Computed values

[r²SCAN shifted to the HSE06 gap] Ag6W3O8(TeO3)4 (space group C2/c, no. 15): n∞ = 2.16, clamped-ion dielectric permittivity ε(∞) = 4.68, real part of the complex refractive index at 589 nm = 2.24, birefringence in the long-wavelength limit = 0.067, birefringence (λ = 589 nm) = 0.076, V-number = 21
[r²SCAN shifted to the HSE06 gap] NaPtAtO6 (space group P312): n∞ = 2.51, clamped-ion dielectric permittivity ε(∞) = 6.28, real part of the complex refractive index at 589 nm = 3.40, birefringence in the long-wavelength limit = 0.630, birefringence (λ = 589 nm) = 1.595, direct-transition absorption onset at α = 1 × 10⁴ cm⁻¹ = 2.22 eV
[r²SCAN+rVV10 shifted to the HSE06 gap] In2Sn3Br8 (space group C2/m, no. 12): n∞ = 2.35, clamped-ion dielectric permittivity ε(∞) = 5.51, real part of the complex refractive index at 589 nm = 2.61, birefringence in the long-wavelength limit = 0.164, birefringence (λ = 589 nm) = 0.246, direct-transition absorption onset at α = 1 × 10⁴ cm⁻¹ = 2.30 eV
[r²SCAN+rVV10 shifted to the HSE06 gap] CsTlHg2Se4 (space group I222, no. 23): n∞ = 2.53, clamped-ion dielectric permittivity ε(∞) = 6.41, real part of the complex refractive index at 589 nm = 2.89, birefringence in the long-wavelength limit = 0.447, birefringence (λ = 589 nm) = 0.589, direct-transition absorption onset at α = 1 × 10⁴ cm⁻¹ = 2.26 eV
[r²SCAN+rVV10 shifted to the HSE06 gap] Tl3As2Br9 (space group Cm): n∞ = 2.45, clamped-ion dielectric permittivity ε(∞) = 6.00, real part of the complex refractive index at 589 nm = 2.71, birefringence in the long-wavelength limit = 0.015, birefringence (λ = 589 nm) = 0.038, direct-transition absorption onset at α = 1 × 10⁴ cm⁻¹ = 2.58 eV
[r²SCAN shifted to the HSE06 gap] BaPd(PO4)2 (space group R-3): n∞ = 2.07, clamped-ion dielectric permittivity ε(∞) = 4.28, real part of the complex refractive index at 589 nm = 2.19, birefringence in the long-wavelength limit = 0.026, birefringence (λ = 589 nm) = 0.034, V-number = 10
[r²SCAN+U+rVV10 shifted to the HSE06 gap] Mn3VI8 (space group R-3m, no. 166): n∞ = 2.17, clamped-ion dielectric permittivity ε(∞) = 4.71, real part of the complex refractive index at 589 nm = 2.26, birefringence in the long-wavelength limit = 0.064, birefringence (λ = 589 nm) = 0.078, V-number = 19
[r²SCAN shifted to the HSE06 gap] Na3Bi2ScS6 (space group C2/m, no. 12): n∞ = 2.70, clamped-ion dielectric permittivity ε(∞) = 7.31, real part of the complex refractive index at 589 nm = 2.98, birefringence in the long-wavelength limit = 0.288, birefringence (λ = 589 nm) = 0.430, V-number = 7.0
[r²SCAN shifted to the HSE06 gap] CaPuTiO6 (space group P-31c, no. 163): n∞ = 2.18, clamped-ion dielectric permittivity ε(∞) = 4.76, real part of the complex refractive index at 589 nm = 2.29, birefringence in the long-wavelength limit = 0.333, birefringence (λ = 589 nm) = 0.417, direct-transition absorption onset at α = 1 × 10⁴ cm⁻¹ = 2.57 eV
[r²SCAN shifted to the HSE06 gap] Rb4K3AgF8 (space group R-3m, no. 166): n∞ = 1.46, clamped-ion dielectric permittivity ε(∞) = 2.12, real part of the complex refractive index at 589 nm = 1.46, birefringence in the long-wavelength limit = 0.000, birefringence (λ = 589 nm) = 0.000, V-number = 81
[r²SCAN shifted to the HSE06 gap] RhGeTe (space group P2_1, no. 4): n∞ = 5.13, clamped-ion dielectric permittivity ε(∞) = 26.3, real part of the complex refractive index at 589 nm = 4.74, birefringence in the long-wavelength limit = 0.155, birefringence (λ = 589 nm) = 0.035, direct-transition absorption onset at α = 1 × 10⁴ cm⁻¹ = 0.60 eV
[r²SCAN shifted to the HSE06 gap+SOC] LuBi(BO3)2 (space group R-3, no. 148): n∞ = 1.99, clamped-ion dielectric permittivity ε(∞) = 3.95, real part of the complex refractive index at 589 nm = 2.04, birefringence in the long-wavelength limit = 0.074, birefringence (λ = 589 nm) = 0.082, V-number = 25
[r²SCAN+rVV10 shifted to the HSE06 gap] Ba2AsAt (space group R-3m): n∞ = 2.43, clamped-ion dielectric permittivity ε(∞) = 5.91, real part of the complex refractive index at 589 nm = 2.85, birefringence in the long-wavelength limit = 0.007, birefringence (λ = 589 nm) = 0.052, direct-transition absorption onset at α = 1 × 10⁴ cm⁻¹ = 1.89 eV
[r²SCAN shifted to the HSE06 gap] MgMnS2 (space group R3m, no. 160): n∞ = 2.08, clamped-ion dielectric permittivity ε(∞) = 4.34, real part of the complex refractive index at 589 nm = 2.16, birefringence in the long-wavelength limit = 0.050, birefringence (λ = 589 nm) = 0.068, V-number = 20
[r²SCAN+rVV10 shifted to the HSE06 gap] RbMg2Cd2As3 (space group R-3m): n∞ = 3.01, clamped-ion dielectric permittivity ε(∞) = 9.09, real part of the complex refractive index at 589 nm = 3.28, birefringence in the long-wavelength limit = 0.289, birefringence (λ = 589 nm) = 0.040, direct-transition absorption onset at α = 1 × 10⁴ cm⁻¹ = 0.90 eV
[r²SCAN+U+rVV10 shifted to the HSE06 gap] CrBrCl2 (space group C2/m, no. 12): n∞ = 2.06, clamped-ion dielectric permittivity ε(∞) = 4.23, real part of the complex refractive index at 589 nm = 2.14, birefringence in the long-wavelength limit = 0.126, birefringence (λ = 589 nm) = 0.157, V-number = 16
[r²SCAN+U shifted to the HSE06 gap] Li2VP2O7 (space group P-1, no. 2): n∞ = 1.63, clamped-ion dielectric permittivity ε(∞) = 2.67, real part of the complex refractive index at 589 nm = 1.65, birefringence in the long-wavelength limit = 0.019, birefringence (λ = 589 nm) = 0.019, V-number = 70
[r²SCAN+U+rVV10 shifted to the HSE06 gap] KTlFe2Br8 (space group P-1, no. 2): n∞ = 1.91, clamped-ion dielectric permittivity ε(∞) = 3.64, real part of the complex refractive index at 589 nm = 2.03, birefringence in the long-wavelength limit = 0.066, birefringence (λ = 589 nm) = 0.082, V-number = 8.0
[r²SCAN shifted to the HSE06 gap] α-neodymium(III) sulfide: n∞ = 2.64, clamped-ion dielectric permittivity ε(∞) = 6.97, real part of the complex refractive index at 589 nm = 2.87, birefringence in the long-wavelength limit = 0.036, birefringence (λ = 589 nm) = 0.047, direct-transition absorption onset at α = 1 × 10⁴ cm⁻¹ = 2.32 eV [experimental value: Nd2S3 (γ, Th3P4-defect structure, I-43d): electronic permittivity = 7.1]
[r²SCAN+U shifted to the HSE06 gap] Pb2CeCrO6 (space group P2_1/c, no. 14): n∞ = 2.65, clamped-ion dielectric permittivity ε(∞) = 7.04, real part of the complex refractive index at 589 nm = 2.68, birefringence in the long-wavelength limit = 0.160, birefringence (λ = 589 nm) = 0.432, direct-transition absorption onset at α = 1 × 10⁴ cm⁻¹ = 1.60 eV
[r²SCAN+rVV10 shifted to the HSE06 gap] Cs4NaCuO2Se (space group P4/mmm, no. 123): n∞ = 1.85, clamped-ion dielectric permittivity ε(∞) = 3.44, real part of the complex refractive index at 589 nm = 1.93, birefringence in the long-wavelength limit = 0.001, birefringence (λ = 589 nm) = 0.004, direct-transition absorption onset at α = 1 × 10⁴ cm⁻¹ = 3.18 eV
[r²SCAN shifted to the HSE06 gap] K4Np3MoO12 (space group Im-3m, no. 229): n∞ = 2.25, clamped-ion dielectric permittivity ε(∞) = 5.05, real part of the complex refractive index at 589 nm = 2.47, direct-transition absorption onset at α = 1 × 10⁴ cm⁻¹ = 2.44 eV, calculated absorption edge offset above Eg = 0.08 eV, direct-transition absorption onset at α = 10 × 10⁴ cm⁻¹ = 2.61 eV
[r²SCAN shifted to the HSE06 gap] LiCuGa2Se4 (space group I-42m, no. 121): n∞ = 2.58, clamped-ion dielectric permittivity ε(∞) = 6.63, real part of the complex refractive index at 589 nm = 2.86, birefringence in the long-wavelength limit = 0.090, birefringence (λ = 589 nm) = 0.270, direct-transition absorption onset at α = 1 × 10⁴ cm⁻¹ = 1.65 eV
[r²SCAN+rVV10 shifted to the HSE06 gap] Ag3IBr2 (space group Imm2, no. 44): n∞ = 2.05, clamped-ion dielectric permittivity ε(∞) = 4.19, real part of the complex refractive index at 589 nm = 2.17, birefringence in the long-wavelength limit = 0.022, birefringence (λ = 589 nm) = 0.024, direct-transition absorption onset at α = 1 × 10⁴ cm⁻¹ = 2.40 eV [experimental value: Ag3IBr2 (rock-salt, Fm-3m): refractive index = 2.299 (at 589 nm)]